Compound, Symmetry, Theory, Formation energy from the elements [eV per atom]
LiCu₃O₄, Pm3̄n, r²SCAN, -0.98